Relaxed structures from a DFT study of interstitial P in MgZnO2 (Pmc21)

They can include metastable forms and reference structures, such as a clean host or a free molecule. Learned potentials proposed many of the starting structures, and made any amorphous part.

A periodic cell (Mg16O32PZn16, charge -1), relaxed in r2SCAN with forces of up to 0.21 eV/Å left:
65
Lattice="-6.5291 5.614 5.1527 -6.5291 5.614 -5.1527 -6.5291 -5.614 5.1527" pbc="T T T"
Mg -6.555 4.539 -2.597
O -8.216 3.708 -2.022
O -4.89 3.757 -1.943
O -9.841 6.52 -1.948
Mg -6.546 1.114 -0.093
Mg -3.242 1.115 -0.083
Zn -11.43 9.354 -0.06
Zn -8.222 3.763 -0.044
Mg -12.945 6.556 -0.01
Mg -9.813 6.573 0.01
Zn -11.395 3.712 0.102
Zn -4.884 3.903 0.054
Mg -13.106 0.89 0.286
Mg -9.73 0.898 0.305
O -4.894 1.957 0.534
O -8.122 1.954 0.596
O -13.018 4.713 0.617
O -9.79 4.726 0.634
O -6.611 4.686 0.643
O -11.388 7.5 0.593
O -13.059 10.191 0.62
O -11.424 1.833 0.695
Mg -9.759 -1.091 2.533
Mg -6.479 -0.968 2.535
Mg -3.293 -0.959 2.534
Zn -8.003 1.921 2.545
Zn -4.88 1.879 2.51
Zn -14.854 7.433 2.506
Zn -14.808 1.904 2.557
Mg -16.295 4.699 2.619
Mg -13.075 4.688 2.568
Mg -9.773 4.687 2.589
Mg -6.552 4.684 2.621
Zn -11.439 7.498 2.564
Zn -11.404 1.806 2.763
O -13.228 0.832 2.949
O -9.581 0.818 2.884
O -8.095 -1.897 3.145
O -11.428 3.802 3.125
O -4.892 3.763 3.108
O -13.087 6.576 3.11
O -9.776 6.584 3.117
O -6.452 0.901 3.186
O -14.672 3.752 3.179
O -8.173 3.753 3.192
O -4.883 -1.843 3.284
O -16.244 6.449 3.486
O -11.372 1.065 4.754
Mg -9.489 0.786 4.893
Mg -13.243 0.833 4.956
Zn -8.062 -1.87 5.128
Zn -11.445 4.104 5.08
Zn -14.621 3.744 5.159
Zn -8.237 3.724 5.183
O -14.708 1.845 5.714
O -8.04 1.819 5.677
O -13.137 4.915 5.729
O -9.714 4.925 5.726
O -8.179 -3.68 5.756
O -9.675 -0.947 5.79
O -16.316 4.569 5.755
P -11.283 2.149 6.07
Zn -14.57 1.83 7.703
Zn -11.452 1.723 8.228
O -13.153 0.832 8.618

A periodic cell (Mg16O32PZn16, charge +1), relaxed in r2SCAN with forces of up to 0.29 eV/Å left:
65
Lattice="-6.5291 5.614 5.1527 -6.5291 5.614 -5.1527 -6.5291 -5.614 5.1527" pbc="T T T"
Mg -6.526 4.808 -2.527
O -8.12 3.837 -1.993
O -9.864 6.528 -1.984
Zn -11.611 9.305 -0.079
Mg -13.062 0.934 0.034
Mg -6.504 0.935 -0.015
Mg -3.263 0.928 -0.007
Zn -11.428 3.762 0.005
Zn -8.166 3.832 -0.026
Mg -9.798 6.582 -0.031
Mg -9.759 0.921 0.126
Zn -4.811 3.822 0.163
O -8.092 1.946 0.437
O -4.887 1.894 0.479
O -13.079 4.717 0.542
O -11.443 1.878 0.58
O -9.802 4.727 0.624
O -6.507 4.727 0.578
O -11.429 7.486 0.658
O -13.081 10.303 0.673
Mg -9.553 -1.549 1.997
O -9.242 0.389 2.247
Zn -7.964 1.917 2.414
Zn -4.905 1.836 2.485
Zn -14.833 1.883 2.482
Mg -6.568 4.618 2.541
Mg -13.118 4.667 2.486
Zn -11.423 7.077 2.516
Mg -6.564 -0.965 2.634
Mg -3.271 -0.951 2.568
Zn -11.691 1.986 2.57
Mg -9.8 4.572 2.582
Zn -14.657 7.575 2.707
Mg -16.352 4.572 2.987
O -14.621 3.7 3.124
O -5.023 3.658 3.136
O -16.316 6.567 3.123
O -8.119 -2.031 3.193
O -4.895 -1.829 3.192
O -11.113 -1.095 3.236
O -6.492 0.918 3.178
O -8.181 3.68 3.176
O -11.499 3.837 3.174
O -13.077 6.508 3.186
O -9.773 6.464 3.184
O -13.301 1.004 3.254
P -10.313 0.438 3.466
Zn -14.473 3.655 5.019
Mg -6.568 0.972 5.128
Zn -8.235 -1.857 5.17
Mg -13.097 1.002 5.201
Zn -11.421 3.71 5.175
Zn -8.19 3.712 5.191
O -16.332 4.509 5.249
O -8.174 -3.779 5.685
O -14.751 1.895 5.836
O -13.052 4.706 5.806
O -9.807 4.684 5.751
Mg -9.789 0.861 5.899
O -11.489 1.883 5.883
O -8.127 1.878 5.854
O -9.753 -1.079 6.134
Zn -14.604 1.719 7.809
Zn -11.491 1.91 7.878
O -13.021 0.804 8.395

A periodic cell (Mg16O32PZn16, charge +3), relaxed in r2SCAN with forces of up to 0.27 eV/Å left:
65
Lattice="-6.5291 5.614 5.1527 -6.5291 5.614 -5.1527 -6.5291 -5.614 5.1527" pbc="T T T"
Mg -6.461 4.613 -2.54
Mg -9.604 4.656 -2.391
O -8.023 3.632 -1.914
O -4.84 3.715 -1.948
O -9.729 6.496 -1.853
Mg -3.296 0.85 -0.052
Zn -11.26 3.657 -0.06
Mg -13.051 0.916 0.047
Mg -9.745 0.932 0.031
Zn -4.897 3.727 0.04
Zn -11.374 9.388 0.04
Zn -8.046 3.691 0.051
O -13.025 4.664 0.106
Mg -9.712 6.569 0.086
O -11.403 1.861 0.624
O -9.734 4.652 0.558
O -11.382 7.468 0.574
O -8.183 1.855 0.702
O -4.811 1.888 0.702
O -6.494 4.688 0.667
O -12.991 10.288 0.659
Mg -6.502 1.005 0.918
Mg -13.345 4.447 1.985
Mg -9.714 4.673 2.511
Zn -11.233 7.552 2.509
Mg -9.779 -0.953 2.553
Zn -14.686 1.775 2.56
Zn -11.451 1.768 2.589
Mg -6.532 4.625 2.634
Zn -14.684 7.45 2.579
Zn -8.291 1.921 2.685
Zn -4.677 1.928 2.673
O -4.798 -1.936 2.993
O -6.502 0.907 2.96
O -14.723 3.678 3.05
O -11.667 3.972 3.031
O -8.187 -1.901 3.091
O -12.901 6.115 3.08
O -9.666 6.538 3.075
Mg -6.505 -1.042 3.232
O -13.042 0.882 3.191
O -9.837 0.909 3.232
O -4.898 3.755 3.228
O -16.225 6.475 3.223
O -8.187 3.754 3.252
P -11.943 5.236 4.027
Zn -8.404 -2.063 5.019
Mg -6.456 1.058 5.014
Zn -14.741 3.686 5.018
Mg -13.01 0.921 5.158
Mg -9.744 0.909 5.194
Zn -8.077 3.73 5.235
O -12.901 4.715 5.241
O -8.177 -3.823 5.732
O -14.597 1.89 5.707
O -9.764 -0.942 5.778
O -11.38 1.769 5.812
O -8.079 1.797 5.768
O -16.244 4.685 5.751
Zn -11.2 3.624 5.97
O -9.626 4.679 5.953
Mg -9.822 -0.989 7.737
Zn -14.567 1.85 7.67
Zn -11.379 1.665 7.827
O -13.028 0.877 8.395

A periodic cell (Mg16O32PZn16, charge +3), relaxed in r2SCAN with forces of up to 0.24 eV/Å left:
65
Lattice="-6.5291 5.614 5.1527 -6.5291 5.614 -5.1527 -6.5291 -5.614 5.1527" pbc="T T T"
Mg -6.653 4.577 -2.788
O -8.161 3.798 -1.952
O -9.809 6.523 -1.947
Mg -9.825 1.017 -0.15
Zn -11.533 9.301 -0.108
Mg -3.297 0.939 -0.024
Mg -6.548 0.967 0.024
Zn -11.431 3.836 -0.034
Zn -8.178 3.752 0.041
Mg -9.812 6.573 0.022
O -11.478 1.877 0.44
O -13.121 10.29 0.46
O -8.224 1.835 0.571
O -4.907 1.838 0.607
Zn -4.816 3.757 0.642
O -13.06 4.71 0.585
O -9.804 4.708 0.619
O -11.453 7.503 0.627
O -6.556 4.633 0.701
Mg -9.533 -1.186 1.982
Zn -11.479 2.157 2.306
Zn -15.021 2.01 2.398
Zn -8.145 1.869 2.52
Mg -13.05 4.719 2.536
Mg -6.531 -0.952 2.605
Mg -3.275 -0.957 2.574
Zn -4.965 1.748 2.602
Mg -9.811 4.689 2.574
Zn -11.43 7.396 2.571
Zn -14.63 7.554 2.633
Mg -6.628 4.606 2.671
O -10.03 0.629 2.784
O -11.287 -1.516 2.92
Mg -16.258 4.578 3.009
O -16.34 6.58 3.001
O -8.172 -1.875 3.135
O -4.961 3.667 3.072
O -4.901 -1.806 3.174
O -6.619 0.905 3.203
O -14.52 3.646 3.168
O -8.269 3.674 3.163
O -11.441 3.799 3.189
O -13.048 6.576 3.21
O -9.816 6.56 3.173
O -12.483 0.615 3.331
P -11.085 -0.116 3.744
Mg -6.575 -4.674 5.062
Zn -8.162 -1.851 5.131
Zn -14.449 3.627 5.075
Zn -8.284 3.67 5.127
Mg -6.58 0.964 5.166
Zn -11.414 3.749 5.195
O -16.28 4.646 5.236
Mg -13.049 0.907 5.374
O -8.167 -3.788 5.695
O -14.703 1.839 5.757
O -8.188 1.846 5.797
O -11.458 1.91 5.833
O -13.052 4.724 5.797
O -9.803 4.712 5.768
Mg -9.831 0.832 5.973
O -9.621 -1.102 6.168
Zn -14.704 1.848 7.754
Zn -11.539 1.959 7.816
O -13.097 0.885 8.276

A periodic cell (Mg16O32PZn16, charge +1), relaxed in r2SCAN with forces of up to 0.39 eV/Å left:
65
Lattice="-6.5291 5.614 5.1527 -6.5291 5.614 -5.1527 -6.5291 -5.614 5.1527" pbc="T T T"
Mg -6.511 4.705 -2.565
Mg -9.832 4.698 -2.53
O -8.15 3.753 -2.005
O -4.884 3.829 -2.035
O -9.888 6.595 -2.03
Mg -6.241 0.817 -0.203
Mg -3.111 0.886 -0.164
Zn -4.845 3.767 -0.067
Mg -9.842 6.607 -0.072
Mg -9.671 0.918 0.038
Mg -12.964 0.953 -0.045
Zn -11.422 3.705 -0.027
Zn -8.098 3.793 -0.044
Zn -11.358 9.365 -0.01
O -4.691 1.871 0.318
O -9.758 4.68 0.496
O -11.519 7.457 0.471
O -11.315 1.835 0.582
O -13.044 4.635 0.578
O -6.504 4.652 0.633
O -12.958 10.342 0.638
O -7.842 1.643 0.662
P -7.106 1.762 2.2
Zn -4.77 2.055 2.296
Mg -9.92 4.852 2.436
Mg -6.553 -1.266 2.453
Zn -11.58 1.84 2.538
Zn -14.735 1.852 2.535
Mg -13.053 4.606 2.528
Zn -14.653 7.506 2.502
Zn -11.467 7.604 2.467
Mg -9.73 -0.912 2.601
Mg -16.261 4.688 2.601
Mg -6.55 4.67 2.629
O -13.046 6.512 3.03
O -9.889 6.646 3.04
O -8.205 -1.999 3.15
O -14.667 3.724 3.14
O -11.375 3.734 3.116
O -4.88 -1.902 3.166
O -7.035 0.461 3.156
O -13.14 0.921 3.223
O -4.843 3.849 3.172
O -16.22 6.56 3.212
O -9.999 0.941 3.302
Zn -8.885 2.48 3.298
O -8.346 4.327 3.422
Zn -8.149 -1.938 5.115
Mg -6.609 0.869 5.113
Zn -14.661 3.703 5.113
Zn -11.338 3.68 5.125
Mg -13.067 0.939 5.187
Mg -9.86 0.88 5.259
Zn -8.123 3.914 5.366
O -8.213 1.92 5.618
O -8.075 -3.813 5.717
O -14.718 1.827 5.694
O -12.988 4.62 5.664
O -9.743 -0.962 5.788
O -11.444 1.841 5.79
O -16.247 4.683 5.776
O -9.834 4.722 5.832
Zn -14.696 1.781 7.673
Zn -11.357 1.833 7.767
O -13.012 0.947 8.301

A periodic cell (Mg16O32PZn16, atomic moments summing to 0.6 μB), relaxed in r2SCAN with forces of up to 0.28 eV/Å left:
65
Lattice="-6.5291 5.614 5.1527 -6.5291 5.614 -5.1527 -6.5291 -5.614 5.1527" pbc="T T T"
O -6.498 5.519 -3.79
O -9.756 6.489 -2.04
O -8.185 3.721 -1.939
O -4.912 3.714 -1.926
Mg -6.546 4.809 -1.948
Zn -11.098 9.127 -0.192
Mg -6.553 0.903 -0.084
Mg -9.713 6.487 -0.078
Mg -9.82 0.921 -0.007
Mg -3.29 0.916 -0.006
Zn -11.422 3.826 -0.035
Zn -8.219 3.636 0.058
Zn -4.877 3.639 0.071
O -11.387 1.958 0.542
O -6.55 4.674 0.518
O -11.346 7.289 0.533
P -13.084 9.844 0.453
O -8.165 1.771 0.558
O -4.941 1.771 0.556
O -13.088 4.675 0.566
O -9.776 4.676 0.568
Mg -9.854 -1.002 2.524
Mg -6.557 -0.97 2.544
Mg -3.256 -0.999 2.53
Zn -14.643 1.845 2.545
Zn -8.207 1.753 2.53
Zn -4.901 1.756 2.525
Zn -11.518 1.85 2.541
Mg -13.084 4.652 2.524
Mg -9.862 4.667 2.508
Zn -14.706 7.493 2.508
Zn -11.449 7.492 2.514
Mg -6.554 4.575 2.576
O -8.266 3.664 2.988
O -4.84 3.665 2.984
O -8.193 -1.857 3.142
O -4.917 -1.847 3.144
O -9.881 0.871 3.111
O -14.703 3.749 3.122
O -11.462 3.753 3.12
O -13.079 6.525 3.1
O -6.552 0.892 3.168
O -16.319 6.512 3.185
O -9.84 6.501 3.188
O -13.081 1.144 3.517
Zn -8.55 3.548 4.962
Mg -6.545 -4.368 5.068
Zn -8.214 -1.811 5.116
Mg -9.906 0.877 5.075
Mg -6.551 0.933 5.135
Zn -14.652 3.709 5.094
Zn -11.526 3.699 5.089
Mg -13.08 1.029 5.433
O -8.239 -3.681 5.7
O -9.845 -0.936 5.726
O -8.277 1.702 5.677
O -16.26 4.659 5.715
O -13.086 4.679 5.734
O -9.93 4.662 5.724
O -14.762 1.886 5.813
O -11.395 1.881 5.808
Mg -9.772 -0.943 7.67
Zn -14.782 1.867 7.775
Zn -11.376 1.884 7.769
O -13.074 0.898 8.265

A periodic cell (Mg16O32PZn16, atomic moments summing to 0.6 μB), relaxed in r2SCAN:
65
Lattice="-6.5291 5.614 5.1527 -6.5291 5.614 -5.1527 -6.5291 -5.614 5.1527" pbc="T T T"
Mg -6.509 4.689 -2.621
O -5.004 3.684 -1.985
O -8.139 3.784 -2
O -9.783 6.512 -1.987
Mg -12.993 0.984 -0.021
Mg -6.555 0.98 0.004
Mg -3.253 0.961 0.013
Zn -11.43 3.744 0.007
Zn -8.18 3.711 0.017
Zn -5.05 3.655 -0.034
Mg -12.992 6.548 -0.013
Mg -9.777 6.556 -0.03
Zn -11.32 9.405 -0.002
O -11.388 7.483 0.546
O -4.893 1.824 0.621
O -9.797 4.697 0.586
O -6.546 4.696 0.635
O -12.987 10.348 0.571
O -11.426 1.906 0.723
O -13.058 4.71 0.666
O -8.062 1.926 0.796
Mg -9.72 0.889 0.854
O -15.729 6.094 2.217
Zn -14.394 7.649 2.37
Mg -6.602 -0.881 2.506
Zn -11.395 7.471 2.519
Mg -3.292 -0.976 2.595
Zn -14.639 1.756 2.606
Zn -4.905 1.813 2.598
Mg -13.131 4.689 2.635
Mg -9.81 4.698 2.555
Mg -6.491 4.702 2.598
Zn -11.483 1.959 2.728
Zn -8.077 1.996 2.791
Mg -9.814 -1.054 2.956
O -9.778 0.951 3.122
O -4.85 3.731 3.128
O -8.087 -1.911 3.168
O -5.001 -1.695 3.182
O -13.019 0.88 3.231
O -6.52 0.921 3.204
O -14.684 3.621 3.184
O -11.444 3.835 3.188
O -8.162 3.88 3.175
O -9.818 6.545 3.201
O -13.015 6.568 3.193
P -16.518 6.651 3.545
Zn -8.006 -1.955 5.107
Zn -8.137 3.885 5.136
Mg -13.056 0.939 5.182
Zn -14.773 3.747 5.169
Zn -11.435 3.802 5.161
Mg -9.732 0.933 5.299
O -9.806 -1.093 5.371
O -8.051 1.98 5.557
O -14.691 1.841 5.712
O -11.431 1.897 5.704
O -13.107 4.712 5.702
O -8.127 -3.792 5.775
O -9.797 4.71 5.785
O -16.305 4.555 6.09
Mg -9.725 -1.384 7.37
Zn -14.766 1.867 7.674
Zn -11.67 2.069 7.673
O -13.171 0.955 8.323

A periodic cell (Mg16O32PZn16, charge -1), relaxed in r2SCAN with forces of up to 0.19 eV/Å left:
65
Lattice="-6.5291 5.614 5.1527 -6.5291 5.614 -5.1527 -6.5291 -5.614 5.1527" pbc="T T T"
Mg -6.49 4.608 -2.562
O -4.797 3.84 -1.973
O -8.237 4.002 -1.955
O -9.872 6.525 -1.923
Zn -11.203 3.633 -0.067
Mg -13.041 0.964 0.02
Mg -9.722 0.974 -0.013
Mg -3.351 1.008 -0.042
Zn -8.129 3.721 0.021
Zn -4.88 3.745 0.012
Mg -9.803 6.549 0.026
Zn -11.381 9.401 -0.012
O -12.986 4.436 0.153
Mg -13.156 6.5 0.224
O -11.431 7.498 0.527
O -11.387 1.809 0.627
O -6.502 4.701 0.607
O -13.014 10.329 0.625
Mg -6.596 0.878 0.682
O -4.914 1.91 0.721
O -9.764 4.702 0.661
O -8.247 1.939 0.832
O -13.873 5.801 2.069
Mg -13.055 4.115 2.213
Mg -9.726 -0.922 2.53
Mg -3.33 -0.866 2.489
Zn -11.315 7.566 2.527
Zn -14.906 7.764 2.531
Zn -14.739 1.686 2.611
Zn -11.349 1.765 2.609
Mg -16.081 4.737 2.606
Mg -9.806 4.698 2.621
Mg -6.46 4.704 2.573
Zn -4.884 1.988 2.729
Zn -8.203 1.974 2.81
Mg -6.498 -1.035 2.98
O -4.776 -1.928 3.138
O -13.022 0.879 3.147
O -11.402 3.665 3.132
O -8.218 -1.929 3.156
O -6.537 0.954 3.201
O -14.644 3.521 3.219
O -8.119 3.878 3.184
O -4.786 3.88 3.167
O -16.375 6.604 3.181
O -9.707 6.575 3.162
O -9.755 0.878 3.26
P -13.126 6.612 3.363
Zn -8.284 -1.966 5.098
Mg -13.063 0.93 5.105
Zn -11.533 3.793 5.135
Mg -9.813 0.958 5.208
Zn -14.583 3.733 5.183
Zn -8.166 3.901 5.151
O -14.679 1.815 5.714
O -11.463 1.866 5.688
O -8.263 2.04 5.658
O -16.247 4.712 5.72
O -9.868 4.759 5.687
O -8.188 -3.812 5.771
O -9.769 -0.919 5.792
O -13.057 4.561 6.106
Zn -14.629 1.843 7.679
Zn -11.458 1.856 7.659
O -13.031 0.937 8.364

A periodic cell (Mg16O32PZn16, charge +4, atomic moments summing to 0.8 μB), relaxed in r2SCAN with forces of up to 0.35 eV/Å left:
65
Lattice="-6.5291 5.614 5.1527 -6.5291 5.614 -5.1527 -6.5291 -5.614 5.1527" pbc="T T T"
Mg -9.737 4.749 -2.555
O -7.752 4.108 -2.229
O -5.305 4.108 -2.232
O -9.768 6.591 -1.933
P -6.528 4.955 -1.699
Zn -11.147 9.432 -0.283
Mg -9.815 0.988 0.049
Mg -6.53 0.982 0.026
Zn -11.457 3.785 0.014
Mg -9.821 6.669 0.027
Mg -3.245 0.988 0.051
O -11.448 1.898 0.574
O -8.17 1.88 0.551
O -4.89 1.882 0.551
Zn -8.229 3.777 0.555
Zn -4.835 3.779 0.557
O -9.85 4.798 0.6
O -13.059 4.74 0.651
O -11.557 7.677 0.705
O -6.533 4.677 0.8
Mg -13.059 8.931 1.378
Zn -14.769 1.968 2.529
Zn -11.348 1.968 2.529
Mg -9.851 -0.865 2.595
Mg -6.529 -0.949 2.592
Zn -8.163 1.774 2.552
Zn -4.896 1.774 2.553
Mg -16.223 4.713 2.559
Mg -13.058 4.658 2.606
Mg -9.895 4.715 2.559
Zn -14.75 7.288 2.652
Zn -11.361 7.295 2.654
O -13.058 0.751 2.839
O -8.274 3.717 2.949
O -4.787 3.718 2.948
Mg -6.531 4.638 2.952
O -8.228 -1.757 3.199
O -4.831 -1.759 3.199
O -6.529 0.935 3.188
O -9.82 0.977 3.219
O -14.664 3.772 3.208
O -11.452 3.772 3.208
O -16.349 6.545 3.24
O -9.766 6.546 3.242
O -13.056 6.601 3.183
Zn -8.444 3.818 4.87
Mg -6.53 -4.62 5.088
Mg -6.529 0.919 5.118
O -6.53 4.606 5.086
Zn -8.133 -1.829 5.166
Mg -9.768 1.054 5.179
Zn -14.644 3.779 5.195
Zn -11.473 3.778 5.195
O -8.141 -3.716 5.726
O -9.741 -0.817 5.753
O -14.747 1.926 5.812
O -11.372 1.924 5.811
O -16.305 4.736 5.789
O -13.059 4.748 5.786
O -9.814 4.737 5.791
O -8.032 2.061 5.857
Mg -13.06 1.018 5.962
Zn -14.77 2.013 7.807
Zn -11.346 2.012 7.805
O -13.058 1.021 8.144

A periodic cell (Mg40O80PZn40, charge -1), relaxed in r2SCAN with forces of up to 0.11 eV/Å left:
161
Lattice="13.0582 0 0 6.5291 5.614 -10.3053 6.5291 11.228 5.1527" pbc="T T T"
Mg 9.8 4.692 -7.761
Mg 13.05 4.692 -7.762
Zn 11.426 7.541 -7.769
Mg 6.536 4.697 -7.665
Mg 16.315 4.698 -7.667
Zn 8.142 7.486 -7.697
Zn 14.713 7.49 -7.699
Zn 17.958 7.505 -7.675
Mg 9.776 10.292 -7.711
Mg 13.077 10.295 -7.714
Mg 16.331 10.296 -7.713
Mg 19.581 10.295 -7.709
O 9.813 6.557 -7.156
O 13.042 6.557 -7.159
O 16.333 6.559 -7.052
O 11.427 9.405 -7.124
O 14.705 9.373 -7.143
O 17.955 9.389 -7.102
O 21.206 9.37 -7.141
O 16.314 12.174 -7.135
O 19.595 12.172 -7.133
O 6.52 6.558 -7.049
O 13.157 12.069 -6.898
O 22.75 12.066 -6.896
Zn 4.895 3.74 -5.158
Zn 11.424 3.824 -5.167
Mg 9.812 6.609 -5.19
Mg 13.042 6.61 -5.192
Zn 8.173 9.405 -5.162
Zn 14.682 9.406 -5.164
Mg 16.317 12.222 -5.173
Mg 19.593 12.223 -5.171
Zn 14.677 14.993 -5.165
Zn 17.952 15.001 -5.177
Zn 21.231 14.994 -5.164
Zn 8.173 3.811 -5.146
Zn 14.677 3.813 -5.147
Mg 16.327 6.614 -5.053
Zn 11.428 9.404 -5.128
Zn 17.955 9.368 -5.093
Mg 6.526 6.613 -5.05
Mg 13.106 12.166 -4.976
Mg 22.805 12.167 -4.974
Zn 24.486 15.003 -5.049
O 6.515 4.697 -4.589
O 16.334 4.699 -4.588
O 8.204 7.523 -4.615
O 11.428 7.507 -4.573
O 14.65 7.523 -4.616
O 16.309 10.358 -4.563
O 19.602 10.357 -4.563
O 17.954 13.121 -4.59
O 19.583 15.95 -4.575
O 16.324 15.951 -4.574
O 9.798 4.753 -4.543
O 13.051 4.754 -4.545
O 17.955 7.514 -4.466
O 11.427 13.083 -4.529
O 14.724 13.138 -4.507
O 21.186 13.138 -4.507
O 13.075 15.931 -4.478
O 22.837 15.931 -4.48
O 9.796 10.288 -4.447
O 13.059 10.288 -4.448
Zn 8.187 1.847 -2.569
Zn 14.663 1.845 -2.57
Zn 4.898 1.87 -2.559
Zn 11.429 1.867 -2.565
Mg 6.552 4.608 -2.63
Mg 16.296 4.606 -2.63
Mg 9.799 4.673 -2.572
Mg 13.052 4.673 -2.573
Zn 8.263 7.542 -2.635
Zn 11.426 7.51 -2.589
Zn 14.588 7.54 -2.636
Mg 16.303 10.313 -2.596
Mg 19.606 10.313 -2.597
Zn 17.951 13.132 -2.608
Mg 9.794 10.273 -2.489
Mg 13.06 10.273 -2.49
Zn 11.427 13.112 -2.535
Zn 14.704 13.15 -2.539
Zn 21.204 13.148 -2.538
Zn 17.951 7.426 -2.398
O 6.714 6.484 -2.179
O 16.135 6.481 -2.175
O 17.954 9.431 -2.065
O 8.186 3.731 -1.986
O 14.664 3.729 -1.984
O 4.895 3.766 -2.004
O 11.426 3.754 -1.983
O 9.835 6.536 -1.963
O 13.017 6.535 -1.962
O 8.148 9.386 -1.964
O 14.704 9.384 -1.964
O 9.781 12.172 -1.961
O 13.071 12.171 -1.961
O 16.333 12.192 -1.976
O 19.572 12.192 -1.979
O 11.425 14.993 -1.991
O 14.714 15.028 -1.974
O 17.954 15.016 -2.002
O 21.195 15.028 -1.975
O 11.427 9.371 -1.938
O 4.898 6.609 -0.371
Mg 6.791 6.423 -0.188
Mg 16.064 6.423 -0.184
Zn 17.957 9.73 -0.115
Mg 9.812 0.932 0.015
Mg 13.044 0.931 0.016
Mg 3.267 0.988 -0.006
Mg 6.529 0.988 -0.005
Zn 8.222 3.687 0.01
Zn 11.43 3.723 0.005
Zn 14.632 3.685 0.014
Zn 4.896 3.863 0
Mg 9.86 6.568 0.003
Mg 12.996 6.567 0.005
Zn 8.091 9.357 0.033
Zn 14.764 9.357 0.034
Mg 9.781 12.2 0.023
Mg 13.074 12.199 0.022
Mg 16.305 12.333 -0.017
Mg 19.607 12.334 -0.019
Zn 11.428 9.385 0.052
O 1.611 1.823 0.611
O 8.186 1.824 0.609
O 4.898 1.92 0.552
O 11.428 1.852 0.626
O 3.173 4.634 0.628
O 6.622 4.634 0.625
O 9.819 4.696 0.612
O 13.036 4.696 0.616
O 8.255 7.465 0.571
O 11.428 7.505 0.614
O 14.601 7.466 0.574
O 9.774 10.325 0.597
O 13.082 10.325 0.598
O 16.252 10.523 0.601
O 19.662 10.525 0.599
O 11.428 13.089 0.594
O 14.666 13.172 0.596
O 17.956 13.183 0.593
O 21.246 13.173 0.595
P 17.96 7.777 0.858
Mg 19.556 10.251 2.55
Zn 8.088 7.464 2.556
Zn 11.426 7.497 2.594
Zn 14.763 7.462 2.559
Mg 9.773 10.27 2.568
Mg 13.08 10.27 2.569
Mg 16.356 10.252 2.552
Zn 4.893 7.358 3.021
O 11.426 9.393 3.145
O 8.141 9.362 3.156
O 14.712 9.361 3.157
O 9.785 12.149 3.173
O 13.067 12.148 3.174
O 16.338 12.133 3.201
O 19.574 12.131 3.203
O 17.956 9.398 3.297
